At the r²SCAN level, an added Rh atom in a-ZrSiO₄ (charge +3, mean over cells' lowest sites) (remark: a learned potential made the glass) shows a QTAIM charge of Rh of 1.36 e and a total magnetic moment of 0.0 μ_B.
According to r²SCAN, an extra Rh atom in organosilicate glass (SiCOH) with one methyl group to three Si (charge -1, mean over cells' lowest sites) (remark: the glass is a bond-switching model) has a QTAIM charge of Rh of -0.71 e and a total magnetic moment of 0.0 μ_B.
According to r²SCAN, an interstitial Rh in phosphosilicate glass, one P to every eight Si (charge 0, mean over cells) (remark: the glass is a bond-switching model) has a Bader charge of Rh in the initial state of the migration of 0.25 e, a net magnetic moment (spin) before the hop of 1 μ_B, a shortest interatomic distance to Rh in the initial state of migration of 2.00 Å and a glass strain energy at the initial minimum of the migration path of 5.01 eV.
At the r²SCAN level, a Rh_Al center in AlIr in Pm3̄m shows a q_Bader(Rh) of -0.21 e, a magnetic moment on the Rh atom of 0.31 μ_B, a trace of the relaxation volume tensor of 2.8 Å³, a minimum Rh-Ir distance of 2.66 Å and a minimum Rh-Al distance of 2.94 Å.
At the r²SCAN level, an extra Rh atom in amorphous SiO2 of ordinary density, built by bond switching (charge +2, mean over cells' lowest sites) (remark: the glass is a bond-switching model) shows a QTAIM charge of Rh of 1.13 e and a total magnetic moment of 1 μ_B.
At the r²SCAN level, an added Rh atom in a-Al₃O₃N (charge 0, mean over cells' lowest sites) (remark: a learned potential made the glass) shows a QTAIM charge of Rh of -0.29 e and a total magnetic moment of 1 μ_B.
According to r²SCAN, Rh migration by the vacancy mechanism in NiSi in Pnma (on Ni's site, paired with a vacancy of Ni, axes b < a < c) has a Bader charge on Rh in the most stable configuration of -1.20 e, a local magnetic moment on Rh in the most stable configuration of 0 μ_B, a relaxation volume in the lowest-energy state of 0.5 Å³, a shortest Rh-Si distance in the lowest-energy state of 2.32 Å and a shortest Rh-Ni distance in the lowest-energy state of 2.66 Å.
According to r²SCAN, migration of the Rh interstitial in Ta in P4₂/mnm has a Bader charge on Rh in the most stable configuration of -1.75 e, a local magnetic moment on Rh in the most stable configuration of 0 μ_B, a relaxation volume in the lowest-energy state of 18.3 Å³ and a shortest Rh-Ta distance in the lowest-energy state of 2.33 Å.
At the r²SCAN level, migration of the Rh interstitial in Ta₂N in P3̄1m shows a QTAIM (Bader) net atomic charge of Rh at the saddle point of -1.16 e, a m_Rh at the TS of 0 μ_B, a saddle-point relaxation volume of 17.2 Å³, a closest Rh-Ta contact in the saddle-point configuration of 2.22 Å and a closest Rh-N contact in the saddle-point configuration of 2.75 Å.
According to r²SCAN, migration of the Rh interstitial in HfN in Fm3̄m has a QTAIM (Bader) net atomic charge of Rh at the saddle point of -0.27 e, a m_Rh at the TS of 0 μ_B, a saddle-point relaxation volume of 24.8 Å³, a closest Rh-N contact in the saddle-point configuration of 2.06 Å and a closest Rh-Hf contact in the saddle-point configuration of 2.20 Å.
At the r²SCAN level, one excess Rh atom in TiC in Fm3̄m (having taken the site of one C, which it pushed off) shows a q_Bader(Rh) of -0.60 e, a magnetic moment on the Rh atom of 0 μ_B, a trace of the relaxation volume tensor of 20.1 Å³, a minimum Rh-C distance of 2.04 Å and a minimum Rh-Ti distance of 2.28 Å.